Simulation summary

| Formula | Functional | Remark | Result |
|---|---|---|---|
| gaseous SiCl2(C2H4) | PBE0-D3(BJ) | - | distance from the central Si to the ligand Cl atom 2.032 Å; distance from the central Si to the ligand C atom 1.812 Å; IAO atomic charge at the Si center 1.11 e; net atomic charge of the central silicon atom by Bader partitioning 2.80 e |
| Mo(CH$_2$CHCH$_2$)(CO)$_2$* dissociation into Mo(CH$_2$CHCH$_2$)(CO)* and CO* on Mo(321) | rev-vdW-DF2 | the saddle has no imaginary mode on a rigid slab | stretched Mo-C bond length in the TS geometry (bond breaking) 3.05 Å; q$_{Bader}$(ads) at the TS -3.12 e; ZPVE correction to the forward barrier height -0.03 eV |